film of monoclinic Pt$_6$Si$_5$(001) on orthorhombic GeSe(100) | r2SCAN+rVV10 with HSE06 band edges (remark: this method failed a lab check: a barrier's change between two metals on one substrate) | n-type Schottky barrier height: 0.541 eV | p-type Schottky barrier height: 0.790 eV
IrO$_2$(110)/PtS$_2$ monolayer | r2SCAN+rVV10 with HSE06 band edges (remark: this method failed a lab check: a barrier's change between two contacts, against spectra) | n-type Schottky barrier height: 1.43 eV | p-type Schottky barrier height: 1.22 eV